Sn2PtS6 in R-3, free-standing 2D crystal, 2L by r2SCAN+D3(BJ) → VBM depth below vacuum 6.8 eV
GaSBr in Pmn21, free-standing 2D crystal, layer count 1 by HSE06+D3 → VBM depth below vacuum 7.6 eV
Ba2Si in Pnma, (001) surface, 19.9 Å film by r2SCAN+D3(BJ) → VBM depth below vacuum 2.0 eV
Zn2SiO4 in I-42m, (100) surface, 9.4 Å film by DFT-PBEsol → VBM depth below vacuum 7.8 eV
K2CdSnS4 in I-42m, (001) surface plane, film thickness 13.4 Å by DFT-r2SCAN → VBM depth below vacuum 6.1 eV
HgTl2SnI4 in C2/m, (010) surface plane, film thickness 4.6 Å by HSE12s → VBM depth below vacuum 5.9 eV
MgZn2S3 in Cmc21, (100) surface plane, film thickness 11.6 Å by DFT-r2SCAN → VBM depth below vacuum 6.8 eV
Tl2ReBr6 in C2/m, free-standing 2D crystal, 2L by HSEsol (remark: not the ground state) → VBM depth below vacuum 6.6 eV